First-principles data

Q: What does r2SCAN+D3(BJ)-ATM give for a neutral P vacancy (VP) in a sheet of CaPS3 (supercell of 40 atoms)?
A: The cell spin magnetic moment is 1 μ_B and the largest local magnetic moment (spin contribution) is 0.187 μ_B.

Q: What does r2SCAN meta-GGA give for a neutral Al vacancy (VAl) (site 3 of 6) in Al6As3GaP4 in R3m (supercell of 42 atoms)?
A: The cell spin magnetic moment is 3 μ_B and the largest local magnetic moment (spin contribution) is 0.403 μ_B.